ωB97X-D3(BJ) gives gaseous SiMe(NMe2)2 (name: bis(dimethylamido)(methyl)silicon) a lowest integrated Hirshfeld spin density on a dimethylamido (NMe2) ligand of 0.11 and a maximum Hirshfeld spin population on a single dimethylamido ligand of 0.13.